First-principles data

With r2SCAN, we obtain for MgS (magnesium monosulfide) (R3m, no. 160) a constant-volume specific heat (Cv, 298 K) of 0.774 kJ/(kg K).
With r2SCAN, we obtain for CuAlSiSe4 (I-4, no. 82) a constant-volume specific heat (Cv, 298 K) of 0.364 kJ/(kg K).
With r2SCAN, we obtain for MgHgS2 (I-42d) a constant-volume specific heat (Cv, 298 K) of 0.314 kJ/(kg K).
With r2SCAN, we obtain for KCr5S8 (C2/m) a constant-volume specific heat (Cv, 298 K) of 0.556 kJ/(kg K).
With r2SCAN, we obtain for Ca3GaP3 (Cmce, no. 64) a constant-volume specific heat (Cv, 298 K) of 0.568 kJ/(kg K).
Calculations on half-Heusler TiPdSn with r2SCAN yield a constant-volume specific heat (Cv, 298 K) of 0.258 kJ/(kg K).
With r2SCAN, we obtain for ScAuGe (F-43m, no. 216) a constant-volume specific heat (Cv, 298 K) of 0.224 kJ/(kg K).
With r2SCAN, we obtain for La3CuGeS7 (P63, no. 173) a constant-volume specific heat (Cv, 298 K) of 0.353 kJ/(kg K).
With r2SCAN, we obtain for Ho2Si2O7 (Pnma) a constant-volume specific heat (Cv, 298 K) of 0.378 kJ/(kg K).
With r2SCAN, we obtain for In2SnTeO8 (Cmmm) a constant-volume specific heat (Cv, 298 K) of 0.370 kJ/(kg K).
Calculations on Na2UO4 (sodium monouranate) (Pbam, no. 55) with r2SCAN yield a constant-volume specific heat (Cv, 298 K) of 0.414 kJ/(kg K).
With r2SCAN, we obtain for Y3AuO6 (P-1, no. 2) a constant-volume specific heat (Cv, 298 K) of 0.355 kJ/(kg K).
Calculations on NaCrF6 (Pnma) with r2SCAN+U yield a constant-volume specific heat (Cv, 298 K) of 0.853 kJ/(kg K).
With r2SCAN+U+rVV10, we obtain for TiOBr (Pmmn) a constant-volume specific heat (Cv, 298 K) of 0.441 kJ/(kg K).
With r2SCAN, we obtain for Ho2O3 (Ia-3) a constant-volume specific heat (Cv, 298 K) of 0.268 kJ/(kg K).
Calculations on zincochromite (zinc chromite) with r2SCAN+U yield a constant-volume specific heat (Cv, 298 K) of 0.540 kJ/(kg K).
Calculations on NaLi2AcBi2 (P-3m1) with r2SCAN+rVV10 yield a constant-volume specific heat (Cv, 298 K) of 0.206 kJ/(kg K).
Calculations on Ag2SeO4 (I-42m) with r2SCAN yield a constant-volume specific heat (Cv, 298 K) of 0.388 kJ/(kg K).
With r2SCAN, we obtain for thortveitite-type YDS a constant-volume specific heat (Cv, 298 K) of 0.541 kJ/(kg K).
With r2SCAN+rVV10, we obtain for CdGaSbTe (R3m) a constant-volume specific heat (Cv, 298 K) of 0.223 kJ/(kg K).
With r2SCAN, we obtain for K2Hf2O5 (Pnna, no. 52) a constant-volume specific heat (Cv, 298 K) of 0.357 kJ/(kg K).
Calculations on MgAs2O6 (P-31m, no. 162) with r2SCAN yield a constant-volume specific heat (Cv, 298 K) of 0.556 kJ/(kg K).
With r2SCAN, we obtain for Cs2AsOF5 (I4mm, no. 107) a constant-volume specific heat (Cv, 298 K) of 0.412 kJ/(kg K).
Calculations on CuCdVO4 (Cmcm, no. 63) with r2SCAN yield a constant-volume specific heat (Cv, 298 K) of 0.473 kJ/(kg K).